Computed values

Q: What does r2SCAN give for Sr6MgIn in I4/mmm, no. 139?
A: The EFG V_zz (Mg) is -0.44 ×10²¹ V/m², the Mg-site field-gradient asymmetry parameter is 0.00, the Mg quadrupolar coupling constant C_Q (absolute value) is 2.11 MHz, the Mg NQR frequency ν_NQR (highest line) is 0.633 MHz, the EFG V_zz (In) is 2.27 ×10²¹ V/m² and the In-site field-gradient asymmetry parameter is 0.00.

Q: What does r2SCAN give for VRuIr2 in Ama2, no. 40 (remark: metallic, and in good metals electrons carry most of the heat)?
A: The ratio of bulk to shear moduli (K/G) is 1.79, the compressional wave velocity is 5.97 km/s, the transverse sound velocity is 3.38 km/s, the average sound velocity is 3.75 km/s, the Debye temp. is 468 K and the minimum lattice thermal conductivity κ_min is 1.2 W m-1 K-1.

Task: estimate the HSE06 result for ZnBeS2 in Pmn2_1, no. 31.
Answer: calculated lowest direct bandgap 3.90 eV and calculated electronic band gap E_g with SOC included 3.90 eV

Task: estimate the r²SCAN+rVV10 shifted to the HSE06 gap result for K3CrS3 in C2/m, no. 12.
Answer: n(0) 2.27, high-frequency dielectric constant 5.14, refractive index at 589 nm 1.84, birefringence in the long-wavelength limit 0.653, 589 nm birefringence 0.179 and direct-transition absorption onset at α = 1 × 10⁴ cm⁻¹ 1.20 eV

Task: estimate the r²SCAN+SOC result for Li3Ta7O19 in P6_3/m, no. 176.
Answer: r2SCAN band gap with spin-orbit coupling 3.32 eV

Task: estimate the r2SCAN result for Ti4SnBi in C2/m, no. 12.
Answer: electron occupation of the 6s subshell per bismuth atom 1.6, bismuth 6s band centre (filled states only, Fermi level at zero) -11.88 eV, electron occupation of the 6p subshell per bismuth atom 3.6 and bismuth 6p band centre (filled states only, Fermi level at zero) -3.71 eV

Q: What does r²SCAN+rVV10 give for MoTe2Se2Br in P-1, no. 2?
A: The Br quadrupolar coupling constant C_Q (absolute value) is 151 MHz and the Br NQR frequency ν_NQR (highest line) is 84.6 MHz.

Q: What does r²SCAN+rVV10 give for Ba5IrSb2 in Pnma, no. 62?
A: The mean atoms-in-molecules (AIM) charge on Ba is 1.13 e, the mean atoms-in-molecules (AIM) charge on Ir is -1.97 e and the mean atoms-in-molecules (AIM) charge on Sb is -1.85 e.

Task: estimate the r2SCAN result for EuCuScSeS2 in Cmcm, no. 63.
Answer: average atomic basin volume of europium from Bader analysis 19.8 Å³, average atomic basin volume of copper from Bader analysis 12.7 Å³, average atomic basin volume of scandium from Bader analysis 10.5 Å³, average atomic basin volume of selenium from Bader analysis 27.4 Å³ and average atomic basin volume of sulfur from Bader analysis 27.2 Å³

Q: What does r²SCAN+U give for Ba3Pu2MoO9 in Pc, no. 7?
A: The average atomic basin volume of barium from Bader analysis is 23.4 Å³, the average atomic basin volume of plutonium from Bader analysis is 15.5 Å³, the average atomic basin volume of molybdenum from Bader analysis is 10.6 Å³ and the average atomic basin volume of oxygen from Bader analysis is 14.0 Å³.

Task: estimate the r2SCAN result for NbVAl2 in P4/mmm, no. 123 (remark: metallic, and in good metals electrons carry most of the heat).
Answer: ratio of bulk to shear moduli (K/G) 2.20, compressional wave velocity 6.61 km/s, transverse sound velocity 3.51 km/s, average sound velocity 3.92 km/s, Debye temp. 468 K and minimum lattice thermal conductivity κ_min 1.2 W m-1 K-1

Q: What does r2SCAN give for Ca2Pd5Cu2Ge in P4/mbm?
A: The spectral width of the hyperbolic regime is 0.00 eV and the mean imaginary dielectric constant ε₂ due to interband transitions at wavelengths of 800 to 2500 nm is 31.